Calculated properties

[a collision-limit estimate on ωB97M(2)//PBE0-D3(BJ)] the gas-phase reaction Si(nPr)Cl3 → SiCl3 + nPr (remark: not checked against measurements): log10 of the upper-bound first-order rate constant (s⁻¹) in the high-pressure limit at 200 °C = -22.9, log10 of the upper-bound first-order rate constant (s⁻¹) in the high-pressure limit at 300 °C = -15.4, log10 of the upper-bound first-order rate constant (s⁻¹) in the high-pressure limit at 400 °C = -10.1
[a collision-limit estimate on PBE0-D3(BJ)] the gas-phase reaction CoCp(vtms)(CO) → CoCp(vtms) + CO, vtms: vinyltrimethylsilane (remark: not checked against measurements; the functionals disagree widely): log10 of the upper-bound first-order rate constant (s⁻¹) in the high-pressure limit at 200 °C = 8.2, log10 of the upper-bound first-order rate constant (s⁻¹) in the high-pressure limit at 300 °C = 10.1, log10 of the upper-bound first-order rate constant (s⁻¹) in the high-pressure limit at 400 °C = 11.5
[a collision-limit estimate on PBE0-D3(BJ)] gas-phase reaction LaCp2(NH2) → LaCp2 + NH2 (remark: not checked against measurements): log10 of the upper-bound first-order rate constant (s⁻¹) in the high-pressure limit at 200 °C = -25.3, log10 of the upper-bound first-order rate constant (s⁻¹) in the high-pressure limit at 300 °C = -18.0, log10 of the upper-bound first-order rate constant (s⁻¹) in the high-pressure limit at 400 °C = -12.9
[a collision-limit estimate on ωB97M(2)//PBE0-D3(BJ)] gas-phase reaction Ir(iPr-amd)(cod) → Ir(cod) + iPr-amd, cod: 1,5-cyclooctadiene, iPr-amd: N,N'-diisopropylacetamidinato (remark: not checked against measurements): log10 of the upper-bound first-order rate constant (s⁻¹) in the high-pressure limit at 200 °C = -33.0, log10 of the upper-bound first-order rate constant (s⁻¹) in the high-pressure limit at 300 °C = -23.4, log10 of the upper-bound first-order rate constant (s⁻¹) in the high-pressure limit at 400 °C = -16.7
[a collision-limit estimate on CCSD(T)//PBE0-D3(BJ)] the gas-phase reaction Ga(CH2Ph)Cl2 → GaCl2 + CH2Ph (remark: not checked against measurements): log10 of the upper-bound first-order rate constant (s⁻¹) in the high-pressure limit at 200 °C = -10.3, log10 of the upper-bound first-order rate constant (s⁻¹) in the high-pressure limit at 300 °C = -5.1, log10 of the upper-bound first-order rate constant (s⁻¹) in the high-pressure limit at 400 °C = -1.5
[a collision-limit estimate on ωB97M(2)//PBE0-D3(BJ)] gas-phase reaction AlMe2Cl(thf) → AlMe2Cl + THF, thf: tetrahydrofuran (remark: not checked against measurements): log10 of the upper-bound first-order rate constant (s⁻¹) in the high-pressure limit at 200 °C = 6.4, log10 of the upper-bound first-order rate constant (s⁻¹) in the high-pressure limit at 300 °C = 8.5, log10 of the upper-bound first-order rate constant (s⁻¹) in the high-pressure limit at 400 °C = 10.0
[a collision-limit estimate on ωB97M(2)//PBE0-D3(BJ)] the gas-phase reaction WF2(OH)4 → WF2(OH)3 + OH (remark: not checked against measurements): log10 of the upper-bound first-order rate constant (s⁻¹) in the high-pressure limit at 200 °C = -20.8, log10 of the upper-bound first-order rate constant (s⁻¹) in the high-pressure limit at 300 °C = -14.0, log10 of the upper-bound first-order rate constant (s⁻¹) in the high-pressure limit at 400 °C = -9.3
[a collision-limit estimate on r2SCAN-D4//PBE0-D3(BJ)] gas-phase reaction [W(NH2)5]2 → 2 W(NH2)5 (remark: not checked against measurements; a ground state's spin is unsure; at the collision or kT/h limit): log10 of the upper-bound first-order rate constant (s⁻¹) in the high-pressure limit at 200 °C = 13.0
[a collision-limit estimate on r2SCAN-D4//PBE0-D3(BJ)] gas-phase reaction ZrCl3(dmp) → ZrCl3 + dmp, dmp: 3-dimethylaminopropyl (remark: not checked against measurements): log10 of the upper-bound first-order rate constant (s⁻¹) in the high-pressure limit at 200 °C = -16.8, log10 of the upper-bound first-order rate constant (s⁻¹) in the high-pressure limit at 300 °C = -10.3, log10 of the upper-bound first-order rate constant (s⁻¹) in the high-pressure limit at 400 °C = -5.7
[a collision-limit estimate on PBE0-D3(BJ)] gas-phase reaction In(CF3)Cl2 → InCl2 + CF3 (remark: not checked against measurements): log10 of the upper-bound first-order rate constant (s⁻¹) in the high-pressure limit at 200 °C = -5.2, log10 of the upper-bound first-order rate constant (s⁻¹) in the high-pressure limit at 300 °C = -1.1, log10 of the upper-bound first-order rate constant (s⁻¹) in the high-pressure limit at 400 °C = 1.7
[a collision-limit estimate on CCSD(T)//PBE0-D3(BJ)] gas-phase reaction ReCp(CO)2(NH3) → ReCp(CO)(NH3) + CO (remark: not checked against measurements): log10 of the upper-bound first-order rate constant (s⁻¹) in the high-pressure limit at 200 °C = -9.5, log10 of the upper-bound first-order rate constant (s⁻¹) in the high-pressure limit at 300 °C = -4.6, log10 of the upper-bound first-order rate constant (s⁻¹) in the high-pressure limit at 400 °C = -1.2
[a collision-limit estimate on r2SCAN-D4//PBE0-D3(BJ)] gas-phase reaction GaH2(iPr) → GaH2 + iPr (remark: not checked against measurements): log10 of the upper-bound first-order rate constant (s⁻¹) in the high-pressure limit at 200 °C = -8.8, log10 of the upper-bound first-order rate constant (s⁻¹) in the high-pressure limit at 300 °C = -4.0, log10 of the upper-bound first-order rate constant (s⁻¹) in the high-pressure limit at 400 °C = -0.7
[a collision-limit estimate on ωB97M-V//PBE0-D3(BJ)] gas-phase reaction HfCl(NH2)3 → Hf(NH2)3 + Cl (remark: not checked against measurements): log10 of the upper-bound first-order rate constant (s⁻¹) in the high-pressure limit at 200 °C = -42.2, log10 of the upper-bound first-order rate constant (s⁻¹) in the high-pressure limit at 300 °C = -31.9, log10 of the upper-bound first-order rate constant (s⁻¹) in the high-pressure limit at 400 °C = -24.7
[a collision-limit estimate on ωB97M(2)//PBE0-D3(BJ)] the gas-phase reaction GaH3(CO) → GaH3 + CO (remark: not checked against measurements): log10 of the upper-bound first-order rate constant (s⁻¹) in the high-pressure limit at 200 °C = 12.7
[a collision-limit estimate on PBE0-D3(BJ)] gas-phase reaction Co(MeCp)(chd) → Co(chd) + MeCp, chd: 1,3-cyclohexadiene (remark: not checked against measurements; a ground state's spin is unsure): log10 of the upper-bound first-order rate constant (s⁻¹) in the high-pressure limit at 200 °C = -21.0, log10 of the upper-bound first-order rate constant (s⁻¹) in the high-pressure limit at 300 °C = -13.6, log10 of the upper-bound first-order rate constant (s⁻¹) in the high-pressure limit at 400 °C = -8.4
[a collision-limit estimate on PBE0-D3(BJ)] the gas-phase reaction [In(OH)]2 → 2 In(OH) (remark: not checked against measurements): log10 of the upper-bound first-order rate constant (s⁻¹) in the high-pressure limit at 200 °C = 1.7, log10 of the upper-bound first-order rate constant (s⁻¹) in the high-pressure limit at 300 °C = 4.5, log10 of the upper-bound first-order rate constant (s⁻¹) in the high-pressure limit at 400 °C = 6.4